With r²SCAN, we obtain for a Zn atom (bonded to 4 O; 3.16 Å from the defect) at interstitial H (charge -1; as a hydroxyl; nearest metals Zn at 2.5 Å, Zn at 2.5 Å, Zn at 2.7 Å, Zn at 3.2 Å and Zn at 3.6 Å) in low-density amorphous structure of InGaZnO<sub>4</sub> at 5.53 grams per cubic centimetre (remark: not checked against measurements; a learned potential made the glass; it may ionize in a larger cell; metals trap two of the electrons, and in HSE06 such forms are almost never as stable as charge +1; includes a lasting rearrangement of the glass; without the cell's charged background, about 0.2 eV higher per unit of positive charge; with the core hole its sign may differ) an initial-state ΔBE(Zn 1s) vs. the Zn mean in the defect-free film of 0.26 eV and an initial-state Zn 1s core-level shift (CLS) from the same atom's binding energy in the pristine structure of 0.02 eV.
With r²SCAN, we obtain for a Zn atom (bonded to 4 O; 3.06 Å from the defect) at an O vacancy (charge +2; the missing O was bonded to 1 In and 3 Zn; nearest metals In at 2.1 Å, Zn at 2.3 Å, Zn at 2.7 Å, Zn at 3.1 Å and Zn at 3.2 Å) in amorphous indium zinc oxide with an atomic In:Zn ratio of 1:3 (remark: not checked against measurements; a learned potential made the glass; without the cell's charged background, about 0.2 eV higher per unit of positive charge; with the core hole its sign may differ) an initial-state ΔBE(Zn 1s) vs. the Zn mean in the defect-free film of 0.33 eV and an initial-state Zn 1s core-level shift (CLS) from the same atom's binding energy in the pristine structure of 0.16 eV.